Relaxed structures from a DFT study of these cases:
- H2 adsorbed on amorphous Si3N4 with 4.3 NH2 and 4.3 NH per nm², carrying the product of N-H* + Ru(cymene)(chd) → N-Ru(cymene)(chd·H)*
- the reaction Ru(cymene)(chd·H)* + H2 → Ru(chd·H)(H2)* + cymene (with the co-reactant's H-H bond parted) on amorphous Si3N4 with 4.3 NH2 and 4.3 NH per nm², carrying the product of N-H* + Ru(cymene)(chd) → N-Ru(cymene)(chd·H)*
- the reaction Ru(cymene)(chd·H)* + H2 → RuH(cymene)(chd·H)* + H* (with that H on an atom that held the fragment) on amorphous Si3N4 with 4.3 NH2 and 4.3 NH per nm², carrying the product of N-H* + Ru(cymene)(chd) → N-Ru(cymene)(chd·H)*
- the reaction Ru(cymene)(chd·H)* + H2 → RuH(cymene)* + chd·H2 on amorphous Si3N4 with 4.3 NH2 and 4.3 NH per nm², carrying the product of N-H* + Ru(cymene)(chd) → N-Ru(cymene)(chd·H)*

They can include metastable forms and reference structures, such as a clean host or a free molecule. Learned potentials proposed many of the starting structures, and made any amorphous part.

A slab (C16H50N46RuSi31), relaxed in r2SCAN+rVV10 with the first 39 atoms held:
144
Lattice="10.7284 0 0 0.5929 10.8538 0 0 0 27.5" pbc="T T F"
H 2.188 4.547 6
H 5.754 2.33 6.18
H 10.494 4.261 6.169
H 3.997 7.335 6.398
H 6.981 8.052 6.417
H 3.483 2.948 6.589
H 6.258 10.457 6.727
H 5.228 4.859 6.786
Si 1.007 4.577 6.898
H 1.956 8.568 7.009
H 10.335 1.802 7.178
N 3.734 6.919 7.282
Si 5.192 1.868 7.478
N 3.711 2.662 7.536
N 8.811 6.255 7.483
H 2.967 10.382 7.474
N 5.474 0.144 7.553
H 8.732 0.884 7.605
H 11.187 8.916 7.608
N 0.959 6.191 7.706
Si 7.428 7.49 7.714
N 8.138 0.096 7.828
Si 4.791 5.75 7.882
Si 2.231 7.385 7.867
N 10.335 8.554 8.019
N 1.193 3.546 8.275
Si 10.277 6.88 8.401
N 3.258 10.443 8.433
Si 10.619 2.415 8.501
N 6.178 6.616 8.522
Si 6.697 0.455 8.707
N 6.376 2.136 8.839
Si 2.889 3.427 8.774
Si 9.291 9.658 8.783
Si 8.696 4.95 8.914
N 7.897 8.588 8.904
N 9.094 3.269 8.985
N 3.942 4.813 9.137
N 2.371 7.853 9.543
Si 2.263 0.795 9.616
N 0.54 1.14 9.557
Si 3.484 9.259 9.629
Si 7.496 3.029 9.839
N 9.802 5.959 9.79
N 7.275 4.74 9.894
N 3.074 2.263 10.001
N 4.98 8.624 9.992
Si 6.637 8.919 10.036
Si 6.424 6.199 10.216
N 7.095 10.533 10.343
N 9.636 10.533 10.312
Si 3.915 5.098 10.823
N 3.43 10.559 10.807
Si 10.522 0.269 10.886
Si 1.961 7.068 11.097
N 7.029 7.594 11.102
N 5.015 6.279 11.248
N 2.29 5.347 11.269
N 7.785 2.459 11.461
Si 10.04 5.748 11.456
Si 8.419 10.346 11.508
Si 3.646 2.45 11.628
N 4.628 3.793 11.601
Si 4.709 7.943 11.607
N 0.967 9.675 11.569
N 10.53 4.118 11.847
N 11.107 7.064 11.751
N 3.042 7.993 12.124
N 4.735 1.272 12.247
N 10.479 1.348 12.267
Si 9.435 2.772 12.276
Si 4.377 10.706 12.263
Si 1.47 4.275 12.414
Si 10.638 8.586 12.423
N 8.955 8.872 12.369
Si 6.443 1.78 12.548
H 5.073 4.036 12.479
N 8.729 6.034 12.522
Si 7.915 7.518 12.546
N 2.219 2.699 12.593
N 5.255 9.278 12.589
Si 2.142 9.361 12.8
N 7.377 0.392 12.903
Si 1.265 1.396 13.224
H 8.577 5.327 13.233
N 2.934 10.826 13.31
H 5.802 9.126 13.43
H 7.805 10.656 13.708
N 6.189 2.843 13.863
N 8.997 3.18 13.908
N 0.891 8.758 13.854
N 1.632 5.001 13.967
N 7.015 7.655 14.029
H 1.359 5.968 14.1
H 6.887 3.482 14.209
H 6.331 6.93 14.213
H 8.537 2.422 14.4
H 5.323 2.828 14.377
H 9.845 3.382 14.431
N 0.773 1.82 14.835
H 1.382 4.437 14.767
H 9.832 7.16 14.913
H 7.591 7.773 14.855
H 9.656 9.665 15.063
H 10.759 1.225 15.187
H 2.969 8.129 15.199
H 1.54 1.765 15.497
H 7.53 5.358 15.761
H 3.934 6.837 15.82
Ru 1.141 8.505 15.776
H 9.98 5.105 15.921
C 9.878 7.649 15.885
C 9.788 9.084 15.972
H 3.221 10.583 16.126
C 3.361 7.688 16.194
H 5.034 9.067 16.198
H 7.987 0.689 16.424
H 7.923 3.799 16.499
C 7.974 4.882 16.638
C 9.424 5.341 16.836
C 4.189 8.8 16.836
C 9.483 6.842 17.007
C 2.21 7.253 17.048
H 9.585 0.816 17.142
C 3.274 10.004 17.058
C 8.611 0.325 17.248
H 2 6.198 17.182
C 9.342 9.69 17.197
H 7.373 5.148 17.512
C 1.875 9.572 17.477
H 10.092 3.504 17.764
H 4.587 8.436 17.786
H 3.69 10.674 17.82
C 1.62 8.237 17.882
H 1.26 10.348 17.924
C 10.066 4.573 17.991
H 8.168 0.659 18.187
H 0.359 4.909 18.178
C 9.084 7.468 18.157
C 9.026 8.887 18.258
H 0.832 7.977 18.577
H 9.499 4.7 18.916
H 8.771 6.878 19.013
H 8.683 9.334 19.185

A slab (C16H50N46RuSi31), relaxed in r2SCAN+rVV10 with the first 39 atoms held:
144
Lattice="10.7284 0 0 0.5929 10.8538 0 0 0 27.5" pbc="T T F"
H 2.188 4.547 6
H 5.754 2.33 6.18
H 10.494 4.261 6.169
H 3.997 7.335 6.398
H 6.981 8.052 6.417
H 3.483 2.948 6.589
H 6.258 10.457 6.727
H 5.228 4.859 6.786
Si 1.007 4.577 6.898
H 1.956 8.568 7.009
H 10.335 1.802 7.178
N 3.734 6.919 7.282
Si 5.192 1.868 7.478
N 3.711 2.662 7.536
N 8.811 6.255 7.483
H 2.967 10.382 7.474
N 5.474 0.144 7.553
H 8.732 0.884 7.605
H 11.187 8.916 7.608
N 0.959 6.191 7.706
Si 7.428 7.49 7.714
N 8.138 0.096 7.828
Si 4.791 5.75 7.882
Si 2.231 7.385 7.867
N 10.335 8.554 8.019
N 1.193 3.546 8.275
Si 10.277 6.88 8.401
N 3.258 10.443 8.433
Si 10.619 2.415 8.501
N 6.178 6.616 8.522
Si 6.697 0.455 8.707
N 6.376 2.136 8.839
Si 2.889 3.427 8.774
Si 9.291 9.658 8.783
Si 8.696 4.95 8.914
N 7.897 8.588 8.904
N 9.094 3.269 8.985
N 3.942 4.813 9.137
N 2.371 7.853 9.543
Si 2.264 0.796 9.616
N 0.542 1.138 9.554
Si 3.483 9.261 9.631
Si 7.498 3.027 9.84
N 9.793 5.969 9.785
N 7.277 4.741 9.899
N 3.078 2.263 10.001
N 4.98 8.627 9.991
Si 6.637 8.922 10.035
Si 6.423 6.199 10.215
N 7.099 10.534 10.344
N 9.642 10.532 10.312
Si 3.92 5.089 10.826
N 3.428 10.562 10.812
Si 10.531 0.266 10.888
Si 1.964 7.061 11.098
N 7.02 7.598 11.106
N 5.014 6.277 11.246
N 2.295 5.336 11.283
Si 10.028 5.753 11.443
N 7.792 2.455 11.46
Si 8.425 10.345 11.507
Si 3.645 2.449 11.632
N 4.632 3.788 11.607
Si 4.714 7.942 11.606
N 0.968 9.669 11.575
N 11.107 7.054 11.749
N 10.507 4.119 11.798
N 3.047 7.984 12.125
N 4.733 1.273 12.263
N 10.494 1.351 12.26
Si 9.446 2.758 12.269
Si 4.371 10.706 12.273
Si 1.427 4.247 12.38
Si 10.641 8.577 12.426
N 8.959 8.868 12.365
H 5.106 4.009 12.479
N 8.733 6.044 12.528
Si 7.912 7.525 12.547
Si 6.453 1.776 12.55
N 2.208 2.702 12.585
N 5.25 9.278 12.593
Si 2.141 9.346 12.808
N 7.383 0.387 12.903
H 8.497 5.31 13.183
Si 1.269 1.383 13.261
N 2.928 10.811 13.325
H 5.804 9.128 13.43
H 7.844 10.662 13.721
N 6.231 2.9 13.828
N 9.089 3.18 13.919
N 0.896 8.725 13.853
N 1.326 4.861 14.009
N 7.014 7.659 14.031
H 1.073 5.842 14.107
H 7.066 3.326 14.215
H 6.34 6.927 14.22
H 9.838 3.755 14.295
H 8.975 2.378 14.531
H 5.516 2.705 14.512
H 2.169 4.703 14.55
N 0.834 1.649 14.907
H 7.595 7.783 14.853
H 9.803 7.147 14.967
H 9.712 9.67 15.034
H 0.72 2.61 15.202
H 2.965 8.01 15.214
H 1.431 1.159 15.558
H 7.665 5.379 15.672
Ru 1.153 8.465 15.776
H 3.878 6.687 15.863
C 9.862 7.671 15.921
C 9.812 9.107 15.958
H 10.083 5.13 16.141
H 3.359 10.464 16.093
C 3.335 7.566 16.219
H 5.079 8.859 16.209
H 7.904 0.741 16.488
H 7.956 3.856 16.52
C 7.999 4.944 16.617
H 9.635 0.852 16.744
C 4.216 8.647 16.844
C 9.418 5.407 16.969
C 3.36 9.899 17.035
C 8.718 0.412 17.148
C 9.47 6.914 17.079
C 2.167 7.201 17.08
H 1.909 6.16 17.247
C 9.403 9.772 17.164
H 7.3 5.25 17.402
C 1.934 9.545 17.437
H 4.587 8.281 17.805
H 1.347 10.361 17.849
H 3.799 10.559 17.794
C 1.62 8.234 17.885
H 9.965 3.609 18.041
H 8.527 0.817 18.143
C 9.909 4.686 18.224
C 9.096 7.594 18.207
C 9.075 9.017 18.256
H 10.898 5.036 18.526
H 0.824 8.03 18.586
H 9.229 4.839 19.064
H 8.794 7.045 19.093
H 8.762 9.507 19.173
